Simulation summary

At the ωB97M-V/C-PCM//B3LYP-D4 level, the aqueous oxidation of the Ge-Ge bond of GeH3-GeH3 (a cluster model of germanium) by ClO⁻ (concerted oxidation with 3 additional explicit waters, etchant concentration 1 mol L⁻¹) (remark: this method missed its lab check; the change with temperature is unreliable; only the oxidant's O transfer was searched, and its Cl transfer may be much faster; ωB97M-V's barriers for Ge and SiGe are far above those from measured etch rates) shows a common logarithm of the transition-state theory (TST) rate per bond per second in 1 molar etchant at 80 °C of -6.7. At the ωB97M-V/C-PCM//B3LYP-D4 level, aqueous H2O2/HF oxidation of the Si-H bond, with Si(SiH3)3-H as a cluster model of silicon (3 extra explicit H2O, preassociated etchant at 1 mol/L, concerted oxidation) (remark: this method missed its lab check; the change with temperature is unreliable) shows a log10 of the reaction rate per bond in 1/s from the Eyring equation at 80 °C with the preassociated etchant complex at 1 M of -11.1. At the ωB97M-V/C-PCM//B3LYP-D4 level, the Hf–N hydrolysis step in wet etching of surface-oxidized hafnium nitride by aqueous acid (H3O⁺ on the Hf(OH)3-NH2 cluster) (hydrolysis reaction, 3 additional explicit waters, etchant concentration 1 mol/L) (remark: this method missed its lab check; the change with temperature is unreliable; the metal has fewer neighbors than in many solids, so may react far more easily than its film; the metal may hold too few waters; ωB97M-V's barriers on metals are below measured ones) shows a common logarithm of the transition-state theory (TST) rate per bond per second in 1 molar etchant at 80 °C of 5.5 and a common logarithm of the transition-state theory (TST) rate per bond per second in 1 molar etchant at 160 °C of 6.9. According to ωB97M-V/C-PCM//B3LYP-D4, Si–Si bond cleavage by water in the Si cluster model SiH(SiH3)2-SiH3 in the aqueous phase (direct reaction in pure water with 2 more waters included explicitly, no intermediate adduct) (remark: this method missed its lab check; the change with temperature is unreliable) has a log10 of the per-bond transition state theory rate in s⁻¹ at 80 °C in pure H2O of -12.4 and a log10 of the per-bond transition state theory rate in s⁻¹ at 160 °C in pure H2O of -9.1. According to PBE0-D3(BJ)/SMD//B3LYP-D4, Sn–O bond cleavage in Sn(OH)-OSnOH (a cluster model of SnO) by F⁻ in aqueous solution (3 additional explicit waters, etchant concentration 1 mol/L, via initial coordination of the entering group to the metal) (remark: this method missed its lab check; the change with temperature is unreliable; the metal has fewer neighbors than in many solids, so may react far more easily than its film; the metal may hold too few waters; ωB97M-V's barriers on metals are below measured ones; forms with a further bridge, which can be much lower, were left out) has a common logarithm of the transition-state theory (TST) rate per bond per second in 1 molar etchant at 80 °C of 8.6. At the ωB97M-V/C-PCM//B3LYP-D4 level, the aqueous cleavage of the Si-Si bond of SiH-Si at a corner of a ten-atom cage cut from silicon and capped with H, as on a (111) face (a cluster model of silicon) by NH2O⁻ (3 further explicit waters, etchant at 1 mol/L, associative path) (remark: this method missed its lab check; the change with temperature is unreliable) shows a common logarithm of the transition-state theory (TST) rate per bond per second in 1 molar etchant at 80 °C of 1.5. At the LC-ωPBE-D3(BJ)/SMD//B3LYP-D4 level, neutral aqueous hydrolysis of Si(GeH3)(OH)2–GeH3 (a cluster mimicking SiGe) at the Si–Ge bond (1 extra explicit H2O, pure water, direct path, no adduct) (remark: this method missed its lab check; the change with temperature is unreliable; ωB97M-V's barriers for Ge and SiGe are far above those from measured etch rates) shows a log10 of the per-bond transition state theory rate in s⁻¹ at 80 °C in pure H2O of -3.9 and a log10 of the per-bond transition state theory rate in s⁻¹ at 160 °C in pure H2O of -2.1. According to PBE0-D3(BJ)/SMD//B3LYP-D4, the aqueous etch step in which H3PO4 breaks the Si-N bond of SiF2-NH in silicon nitride modeled as the ring cluster SiF2NH(SiH2NH)3 (3 additional explicit water molecules, 1 M etchant, associative mechanism) (remark: this method missed its lab check; the change with temperature is unreliable; ωB97M-V's Si-N barriers are far below those from measured etch rates) has a common logarithm of the transition-state theory (TST) rate per bond per second in 1 molar etchant at 80 °C of 4.1 and a common logarithm of the transition-state theory (TST) rate per bond per second in 1 molar etchant at 160 °C of 3.7. According to ωB97M-V/C-PCM//B3LYP-D4, neutral aqueous hydrolysis of MoO2(OH)–OMoO2OH (a cluster mimicking MoO3) at the Mo–O bond (hydrolysis in pure H₂O, 2 explicit waters in addition to the reactants) (remark: this method missed its lab check; the change with temperature is unreliable; the metal has fewer neighbors than in many solids, so may react far more easily than its film; the metal may hold too few waters; ωB97M-V's barriers on metals are below measured ones; forms with a further bridge, which can be much lower, were left out) has a log10 of the per-bond transition state theory rate in s⁻¹ at 80 °C in pure H2O of 7.0 and a log10 of the per-bond transition state theory rate in s⁻¹ at 160 °C in pure H2O of 8.0. According to LC-ωPBE-D3(BJ)/SMD//B3LYP-D4, aqueous-phase Si–N bond breaking by HF in silicon nitride modeled by the SiF3-NHSiF3 cluster (3 additional explicit water molecules, 1 M etchant, associative mechanism) (remark: this method missed its lab check; the change with temperature is unreliable; ωB97M-V's Si-N barriers are far below those from measured etch rates) has a common logarithm of the transition-state theory (TST) rate per bond per second in 1 molar etchant at 80 °C of 7.3. At the PBE0-D3(BJ)/SMD//B3LYP-D4 level, the aqueous cleavage of the Si-C bond of SiH-CH2 at a corner of the cage Si4(CH2)6, whose other corners bear H (a cluster model of SiC) by HF (3 additional explicit water molecules, 1 M etchant, direct pathway without adduct formation) (remark: this method missed its lab check; the change with temperature is unreliable) shows a common logarithm of the transition-state theory (TST) rate per bond per second in 1 molar etchant at 80 °C of -16.9. According to ωB97M-V/C-PCM//B3LYP-D4, the hydrolysis of the Si–H bond of the silicon cluster model Si(SiH3)3-H in water (direct reaction in pure water with 2 more waters included explicitly, no intermediate adduct) (remark: this method missed its lab check; the change with temperature is unreliable) has a log10 of the per-bond transition state theory rate in s⁻¹ at 80 °C in pure H2O of -12.9 and a log10 of the per-bond transition state theory rate in s⁻¹ at 160 °C in pure H2O of -9.7. According to LC-ωPBE-D3(BJ)/SMD//B3LYP-D4, the attack of HF2⁻(aq) that breaks the Zr–O bond of ZrF3-OSi(OH)3 (a cluster representing zirconium silicate) (3 additional explicit waters, etchant concentration 1 mol/L, via initial coordination of the entering group to the metal) (remark: this method missed its lab check; the change with temperature is unreliable; the metal has fewer neighbors than in many solids, so may react far more easily than its film; the metal may hold too few waters; ωB97M-V's barriers on metals are below measured ones; forms with a further bridge, which can be much lower, were left out) has a common logarithm of the transition-state theory (TST) rate per bond per second in 1 molar etchant at 80 °C of 6.5. At the ωB97M-V/C-PCM//B3LYP-D4 level, the breaking of the Sc-N bond in a cluster model of ScN, Sc(OH)2(H2O)-NHSc(OH)2(H2O), on reaction with HF2⁻ in the aqueous phase (3 additional explicit waters, etchant concentration 1 mol/L, via initial coordination of the entering group to the metal) (remark: this method missed its lab check; the metal has fewer neighbors than in many solids, so may react far more easily than its film; the metal may hold too few waters; ωB97M-V's barriers on metals are below measured ones; forms with a further bridge, which can be much lower, were left out) shows a common logarithm of the transition-state theory (TST) rate per bond per second in 1 molar etchant at 25 °C of 3.6. According to r2SCAN-D4/SMD//B3LYP-D4, aqueous-phase H3PO4 attack cleaving the Sn–N linkage of the Sn(OH)3-NHSn(OH)3 cluster representing an oxidized tin nitride surface (3 additional explicit waters, etchant concentration 1 mol/L, via initial coordination of the entering group to the metal) (remark: this method missed its lab check; the change with temperature is unreliable; rough, as its top isn't a saddle; the metal has fewer neighbors than in many solids, so may react far more easily than its film; the metal may hold too few waters; ωB97M-V's barriers on metals are below measured ones; forms with a further bridge, which can be much lower, were left out) has a common logarithm of the transition-state theory (TST) rate per bond per second in 1 molar etchant at 80 °C of 2.1 and a common logarithm of the transition-state theory (TST) rate per bond per second in 1 molar etchant at 160 °C of 4.1. At the PBE0-D3(BJ)/SMD//B3LYP-D4 level, the breaking of the Al-As bond in a cluster model of AlAs, AlCl2(H2O)-AsH2, on reaction with OH⁻ in the aqueous phase (hydrolysis reaction, 3 additional explicit waters, etchant concentration 1 mol/L) (remark: this method missed its lab check; the change with temperature is unreliable; the metal has fewer neighbors than in many solids, so may react far more easily than its film; the metal may hold too few waters; ωB97M-V's barriers on metals are below measured ones) shows a common logarithm of the transition-state theory (TST) rate per bond per second in 1 molar etchant at 80 °C of 6.5. According to r2SCAN-D4/SMD//B3LYP-D4, the breaking of the Si-O bond in a cluster model of SiO2, Si(OH)F2-OSi(OH)3, on reaction with H2F3⁻ in the aqueous phase (3 additional explicit water molecules, 1 M etchant, associative mechanism) (remark: this method missed its lab check; the change with temperature is unreliable) has a common logarithm of the transition-state theory (TST) rate per bond per second in 1 molar etchant at 80 °C of 9.1. According to ωB97M-V/C-PCM//B3LYP-D4, the aqueous oxidation of the Si-Si bond of SiH3-SiH3 (a cluster model of silicon) by Br2 (3 further explicit waters, etchant at 1 mol/L, one-step oxidation) (remark: this method missed its lab check; the change with temperature is unreliable) has a common logarithm of the transition-state theory (TST) rate per bond per second in 1 molar etchant at 80 °C of -1.7. According to DLPNO-CCSD(T)/CBS//B3LYP-D4 plus ωB97M-V/SMD solvation, the aqueous cleavage of the Si-H bond of SiH(NH2)2-H (a cluster model of hydrogen-rich nitride or polysilazane) by HF (3 additional explicit water molecules, 1 M etchant, associative mechanism) (remark: this method missed its lab check; the change with temperature is unreliable; probably overstates the barrier, as another protonated group would leave first) has a common logarithm of the transition-state theory (TST) rate per bond per second in 1 molar etchant at 80 °C of -0.5. According to ωB97M-V/C-PCM//B3LYP-D4, the reaction of H3PO4 with Sn(OH)F2–OSn(OH)3 (model compound for SnO2) that cleaves the Sn–O linkage in aqueous solution (3 additional explicit waters, etchant concentration 1 mol/L, via initial coordination of the entering group to the metal) (remark: this method missed its lab check; the change with temperature is unreliable; rough, as its top isn't a saddle; the metal has fewer neighbors than in many solids, so may react far more easily than its film; the metal may hold too few waters; ωB97M-V's barriers on metals are below measured ones; forms with a further bridge, which can be much lower, were left out) has a common logarithm of the transition-state theory (TST) rate per bond per second in 1 molar etchant at 80 °C of 5.1 and a common logarithm of the transition-state theory (TST) rate per bond per second in 1 molar etchant at 160 °C of 6.5. According to LC-ωPBE-D3(BJ)/SMD//B3LYP-D4, the aqueous cleavage of the Si-Si bond of Si(OH)3-SiH2F (a cluster model of silicon) by HF (3 further explicit waters, etchant at 1 mol/L, associative path) (remark: this method missed its lab check; the change with temperature is unreliable) has a common logarithm of the transition-state theory (TST) rate per bond per second in 1 molar etchant at 80 °C of -3.0. According to LC-ωPBE-D3(BJ)/SMD//B3LYP-D4, Zr-O bond breaking by aqueous HF/H3O⁺ etchant in the Zr(OH)3-OSi(OH)3 cluster model of Zr silicate (reactants plus 3 explicit H2O, preformed etchant complex conc. 1 M, incoming group attaches to the metal first) (remark: this method missed its lab check; the change with temperature is unreliable; the metal has fewer neighbors than in many solids, so may react far more easily than its film; the metal may hold too few waters; ωB97M-V's barriers on metals are below measured ones; forms with a further bridge, which can be much lower, were left out) has a log10 of the reaction rate per bond in 1/s from the Eyring equation at 80 °C with the preassociated etchant complex at 1 M of 4.0. According to ωB97M-V/C-PCM//B3LYP-D4, the breaking of the Zr-O bond in a cluster model of ZrO2, Zr(OH)3-OZr(OH)3, on reaction with H2PO4⁻ in the aqueous phase (3 additional explicit waters, etchant concentration 1 mol/L, via initial coordination of the entering group to the metal) (remark: this method missed its lab check; the change with temperature is unreliable; the metal has fewer neighbors than in many solids, so may react far more easily than its film; the metal may hold too few waters; ωB97M-V's barriers on metals are below measured ones; forms with a further bridge, which can be much lower, were left out) has a common logarithm of the transition-state theory (TST) rate per bond per second in 1 molar etchant at 80 °C of 4.9 and a common logarithm of the transition-state theory (TST) rate per bond per second in 1 molar etchant at 160 °C of 6.5. According to LC-ωPBE-D3(BJ)/SMD//B3LYP-D4, aqueous H2O2/NH3 oxidation of the Si-H bond, with Si(SiH3)2(OH)-H as a cluster model of silicon (3 additional explicit water molecules, 1 M preassociated etchant, stepwise oxidation) (remark: this method missed its lab check; the change with temperature is unreliable) has a log10 of the reaction rate per bond in 1/s from the Eyring equation at 80 °C with the preassociated etchant complex at 1 M of -6.6.